compound & symmetry & system & theory & remark & result & experiment \\
\hline
NbMoSe$_{2}$S$_{2}$ & P$\bar{6}$m2, no. 187 & bismuth substituting for sulfur, with 5.56% bismuth & PBE+D3(BJ) & - & cell parameter a 3.291 angstrom; c lattice constant 12.38 angstrom; mean dopant-site bond length (CN = 3) 2.853 angstrom; volumetric strain based on volume per atom 1.013 % & - \\
CoPtCu & P3m1, no. 156 & (11$\bar{2}$0) slab, 4.0 Å thick layer & r²SCAN & doubtful: it includes the strain energy of another functional's geometry & surface energy 1.96 J m⁻² & - \\
LiAg$_{2}$ & P2/m, no. 10 & (001) slab, 13.5 Å thick layer & PBE+D3 & - & work function φ 3.43 eV & - \\
NbWS$_{3}$Se & P3m1, no. 156 & neutral oxygen interstitial defect, supercell size: 24 atoms & PBE+D3(BJ) & - & density of states within about 0.4 eV of the Fermi energy 0.226 states/eV per atom & - \\
RuNi2Si6 & P-3m1 & (10-10) surface, 13.3 Å film & BLYP & - & calculated E$_{g}$ 0.00 eV & - \\
GeSi2N4 & P21/m & (010) surface, 7.4 Å film & GGA-PBE & - & calculated E$_{g}$ 1.04 eV & - \\
Hf$_{2}$Zr$_{2}$N$_{3}$ & R3m, no. 160 & - & PET-MAD-S 1.6 (machine-learned potential) & - & minimum optical phonon frequency ω$_{min}$ at the Γ point (imaginary modes negative) 57.89 1/cm & - \\
HfTa3Si4 & Pmm2 & - & LDA (VWN) & - & density of states within about 0.4 eV of the Fermi energy 0.490 states/eV per atom & - \\
InScGaAlO$_{6}$ & Cm, no. 8 & - & GGA-PBE & - & average distance from Ga to its 4 nearest neighbors 1.866 angstrom; average distance from Sc to its 4 nearest neighbors 2.108 angstrom & - \\
LiBeIrCu & F-43m & Ag substituting for Cu, 1 in 8 & GGA-PBEsol & - & substitution energy 0.32 eV & - \\
YNbSe$_{4}$ & P2/m, no. 10 & 2D form, 3-layer & vdW-DF & - & work function φ 5.85 eV & - \\
rock-salt LaAs & - & - & r²SCAN+D3(BJ) & doubtful: it includes the strain energy of another functional's geometry & enthalpy of formation -1.86 eV per atom & formation enthalpy = -73 kcal/mol (NaCl structure) \\
ordered Cd$_{0.25}$Zn$_{0.75}$S & Amm2, no. 38 & (010) slab, 4.7 Å thick layer & PET-MAD-S 1.6 (machine-learned potential) & - & surface energy 1.60 J m⁻² & - \\
GaSe & - & neutral selenium-site vacancy in a sheet, in the selenium-rich limit, using a cell of 36 atoms & r²SCAN & - & defect formation energy 3.15 eV & - \\
CoAl$_{3}$ & P4/mmm, no. 123 & gold substituting for cobalt, 1/8 substitution & GGA-PBEsol & - & substitution energy 0.89 eV & - \\
Mg$_{6}$S$_{3}$SeTe$_{2}$ & Pmm2, no. 25 & neutral magnesium-site vacancy (site 2 of 6), supercell size: 24 atoms & HSE & - & calculated width of the largest electronic gap close to E$_{F}$ 2.159 eV; calculated gap between the highest occupied and lowest unoccupied levels 0.000 eV; M$_{tot}$ per cell 2 Bohr magnetons; maximum local spin moment 0.236 Bohr magnetons & - \\
α-Ta$_{2}$C & - & (10$\bar{1}$0) slab, 13.4 Å thick layer & GGA-PBEsol & - & density of states within about 0.2 eV of the Fermi energy 0.643 states/eV per atom & - \\
HfPtSi & Pnma, no. 62 & neutral hafnium-site vacancy, relative to the pure elements, supercell of 24 atoms & r²SCAN+SOC & doubtful: it includes the strain energy of another functional's geometry & defect formation energy 3.42 eV & - \\
AuCu & Pmmn & (100) surface, 5.6 Å film & MACE-MPA-0 (machine-learned potential) & - & surface energy 1.07 J m⁻² & - \\
SrCaTi$_{2}$O$_{6}$ & Fm$\bar{3}$m, no. 225 & - & PET-OMat-S+D3(BJ) (machine-learned potential) & - & bulk modulus B$_{0}$ 178 GPa & - \\
half-Heusler TiPtSn & F$\bar{4}$3m, no. 216 & neutral platinum-site vacancy, relative to the pure elements, supercell of 24 atoms & SCAN & doubtful: it includes the strain energy of another functional's geometry & defect formation energy 4.68 eV & - \\
r-BN & R3m, no. 160 & 2D form, 2-layer & LDA & doubtful & electron affinity 1.76 eV & BN (cubic, F-43m): electron affinity = -0.3 eV \\
NiAs-type ZrTe & - & (11$\bar{2}$0) slab, 3.7 Å thick layer & GGA-PBE & - & surface energy 0.73 J m⁻² & - \\
tetragonal HfO$_{2}$ & - & (101) slab, 11.7 Å thick layer & HSE06@PBE & - & electron affinity 1.93 eV & HfO2 (phase not stated): electron affinity = 2.7 eV \\
D019 NbCo$_{3}$ & - & (10$\bar{1}$0) slab, 9.0 Å thick layer & GGA-PBEsol & - & work function φ 4.34 eV & - \\
RhIrO$_{4}$ & Cmmm, no. 65 & (010) slab, 9.7 Å thick layer & SevenNet-0 (machine-learned potential) & - & surface energy 0.89 J m⁻² & - \\
Ga$_{2}$AlAsSb$_{2}$ & P3m1, no. 156 & silicon substituting for aluminum, 1/4 substitution & PET-OMAD-S (machine-learned potential) & - & substitution energy 0.65 eV & - \\
In2GaPAs2 & P1 & neutral Ga vacancy (next to 4 As), 24-atom cell & PW91 & doubtful & M$_{tot}$ per cell 0.174 Bohr magnetons; maximum local spin moment 0.070 Bohr magnetons & - \\
CaGa$_{2}$GeTe & P6$_{3}$mc, no. 186 & neutral germanium antisite on the gallium site (next to 1 Ga and 3 Te), relative to the pure elements, supercell of 30 atoms & GGA-PBEsol & doubtful: it includes the strain energy of another functional's geometry & defect formation energy 0.90 eV & - \\
Zr$_{2}$Ir & I4/mcm, no. 140 & silver substituting for iridium, 1/8 substitution & GGA-PBEsol & - & substitution energy 2.06 eV & - \\
Li$_{2}$HfMoO$_{6}$ & R3, no. 146 & neutral lithium antisite on the hafnium site, supercell size: 40 atoms & GGA-PBEsol & - & M$_{tot}$ per cell 3 Bohr magnetons; maximum local spin moment 0.553 Bohr magnetons & - \\
ordered Mg$_{0.75}$Zn$_{0.25}$O & P3m1, no. 156 & (11$\bar{2}$0) slab, 6.4 Å thick layer & LDA & - & ⟨d$_{NN}$⟩ 1.895 angstrom; film thickness measured between the outermost atomic centers 4.816 angstrom; shortest interatomic distance 1.844 angstrom & - \\